DFT results

## cubic LiHfRhGe (F-43m)
DFT (PBEsol) results
D_calc: 10.30 g/cm3
mean distance to the closest neighbouring atom: 2.664 Å
lattice constant a: 6.152 Å
average distance from the Rh site to its 8 nearest neighbors: 2.664 Å

## rhombohedral InGaCdO4 (R3m)
r2SCAN meta-GGA results
D_calc: 6.728 g/cm3
mean distance to the closest neighbouring atom: 2.036 Å
lattice constant a: 3.375 Å
lattice parameter c: 27.09 Å
average distance from the Cd site to its 4 nearest neighbors: 2.157 Å

## tetragonal ScIrFeB2 (I-4m2)
r2SCAN meta-GGA results
D_calc: 9.115 g/cm3
mean distance to the closest neighbouring atom: 2.166 Å
lattice constant a: 3.563 Å
lattice parameter c: 9.030 Å
average distance from the Fe site to its 4 nearest neighbors: 2.225 Å

## tetragonal ScZr3Cu4 (I4/mmm), I4/mmm-type order, 50% pairs of dissimilar atoms
r2SCAN meta-GGA results
D_calc: 6.922 g/cm3
mean distance to the closest neighbouring atom: 2.799 Å
lattice constant a: 4.596 Å
lattice parameter c: 26.02 Å

## zinc blende MgTe
DFT (PBEsol) results
D_calc: 3.785 g/cm3
mean distance to the closest neighbouring atom: 2.787 Å
lattice constant a: 6.436 Å
average distance from the Mg site to its 4 nearest neighbors: 2.787 Å
lab value: a = 6.42 Å (zincblende); MgTe (wurtzite, P63mc): density = 3.85 g/cm³

## trigonal FePb2C6As6 (P-31m)
r²SCAN+rVV10 results
D_calc: 5.313 g/cm3
mean distance to the closest neighbouring atom: 1.962 Å
lattice constant a: 8.506 Å
lattice parameter c: 4.947 Å
avg. 1NN shell distance (As site): 1.835 Å

## rhombohedral MgSn2P2 (R-3m)
r2SCAN meta-GGA results
D_calc: 4.809 g/cm3
mean distance to the closest neighbouring atom: 2.690 Å
lattice constant a: 3.935 Å
lattice parameter c: 25.01 Å
average distance from the P site to its 6 nearest neighbors: 2.718 Å

## tetragonal UNiP2 (P4/nmm)
DFT (PBEsol) results
D_calc: 9.736 g/cm3
mean distance to the closest neighbouring atom: 2.502 Å
lattice constant a: 3.695 Å
lattice parameter c: 8.960 Å
avg. 1NN shell distance (P site): 2.575 Å

## monoclinic ordered TiCoSi0.5Ge0.5 (Pm), Pm-type order, 42% pairs of dissimilar atoms
r2SCAN meta-GGA results
D_calc: 6.600 g/cm3
mean distance to the closest neighbouring atom: 2.397 Å
lattice constant a: 6.150 Å
b lattice parameter: 3.733 Å
lattice parameter c: 13.78 Å
β angle of the conventional unit cell: 90.25 °

## MnGe3Te4 (R-3m)
r2SCAN meta-GGA results
D_calc: 6.203 g/cm3
mean distance to the closest neighbouring atom: 2.953 Å
lattice constant a: 4.204 Å
lattice parameter c: 41.10 Å
average distance from the Mn site to its 6 nearest neighbors: 2.926 Å

## cubic HfNbF6 (Fm-3m)
r2SCAN meta-GGA results
remark: doubtful: a missing or small moment may come from starting with too little spin, or none
D_calc: 4.508 g/cm3
mean distance to the closest neighbouring atom: 2.026 Å
lattice constant a: 8.281 Å
average distance from the Nb site to its 6 nearest neighbors: 2.129 Å

## triclinic NCl (P-1)
rev-vdW-DF2 results
D_calc: 1.743 g/cm3
mean distance to the closest neighbouring atom: 1.559 Å

## tetragonal La2GdAg (I4/mmm)
DFT (PBEsol) results
D_calc: 7.772 g/cm3
mean distance to the closest neighbouring atom: 3.256 Å
lattice constant a: 5.207 Å
lattice parameter c: 17.11 Å
average distance from the Gd site to its 4 nearest neighbors: 3.137 Å

## tetragonal TaPt2Al2Ge (I4/mmm)
r2SCAN meta-GGA results
D_calc: 12.66 g/cm3
mean distance to the closest neighbouring atom: 2.704 Å
lattice constant a: 4.019 Å
lattice parameter c: 22.66 Å
average distance from the Pt site to its 8 nearest neighbors: 2.707 Å

## cubic SrMnIn3 (Pm-3m), [001] axis strained uniaxially by -1%
r2SCAN meta-GGA results
D_calc: 5.975 g/cm3
mean distance to the closest neighbouring atom: 2.775 Å
shortest Sr–neighbor distance in the first coordination shell: 3.625 Å
first-shell Sr bond distance (max.): 3.643 Å
average strain perpendicular to the loading direction: 0.011 %

## trigonal Ni2CoAl3 (P3m1)
r2SCAN meta-GGA results
D_calc: 5.658 g/cm3
mean distance to the closest neighbouring atom: 2.458 Å
lattice constant a: 2.697 Å
lattice parameter c: 11.99 Å
average distance from the Co site to its 12 nearest neighbors: 2.602 Å